Compound; Case; Theory; Remark; Length of the breaking Mo-O bond in the transition state [Å]; Imaginary frequency of the transition state (magnitude, rigid slab) [1/cm]; net Bader charge on the adsorbate in the activated complex [e]; ZPE correction to the forward barrier [eV]
the reaction MoO2Br2* → MoOBr2* + O* on Si-terminated tetragonal MoSi2(112) precovered with 4.0 N(CH3)2 per nm²; 1.24 nm² cell; rev-vdW-DF2; the surface itself rearranges; 2.45; 181; -3.07; -0.02
the reaction MoO2Br2* → MoOBr2* + O* on Si-terminated Mo3Si(110) precovered with 14.8 H per nm²; 1.35 nm² cell; rev-vdW-DF2; "the barrier may be too high, as the path starts above the reactants' lowest state; the layer rearranges into a higher form than its reference, and a lower one may exist"; 2.47; 212; -2.67; -0.03
reaction Mo(CH3C(O)CC(CH3)O)(acac)* → Mo(acac)* + CH3C(O)CC(CH3)O* on Mo(110) precovered with 11.4 O per nm²; 1.75 nm² cell, acac: acetylacetonate; rev-vdW-DF2; "the layer has a lower arrangement that the search missed; the layer rearranges into a higher form than its reference, and a lower one may exist; the barrier may be too low, as DFT didn't follow the whole path"; 2.71; 40; -0.33; -0.04